Simulation summary

Compound & Symmetry & Case & Functional & Result \\
\hline
Hf3SnO2 & C2/m, monoclinic & - & r²SCAN & DOS within ~0.4 eV of E_F 0.353 states/eV per atom \\
Ta2RuCo & P4/mmm, tetragonal & P = 4 GPa & WC & DOS within ~0.4 eV of E_F 0.925 states/eV per atom; maximum local spin moment 1.142 μB \\
TaCoS5 & Cmcm, orthorhombic & - & r²SCAN+rVV10 & DOS within ~0.4 eV of E_F 0.635 states/eV per atom \\
ZrCoSi & Pnma, orthorhombic & under biaxial strain of -1.5% in the (100) plane & GGA-PBEsol & DOS within ~0.4 eV of E_F 0.693 states/eV per atom; strain energy 7.353 meV/atom; mean in-plane normal stress in the tension-positive convention -5.524 GPa \\
Hf4NiPd7Zn4 & P-43m, cubic & constrained to the Hf4NiPd7Sn4 lattice & MGGAC & DOS within ~0.4 eV of E_F 0.610 states/eV per atom \\
In7NAs6 & R3m, rhombohedral & constrained to the In7NP6 lattice & GGA-PBEsol & DOS within ~0.4 eV of E_F 0.072 states/eV per atom \\
Ag2ZnAlTe4 & Ama2 & - & LDA & DOS within ~0.4 eV of E_F 0.340 states/eV per atom \\
Magnéli phase Ti9O17 & - & under biaxial strain of +2% in the (010) plane & HSE & DOS within ~0.4 eV of E_F 0.248 states/eV per atom; strain energy 9.529 meV/atom; mean in-plane normal stress in the tension-positive convention 6.836 GPa \\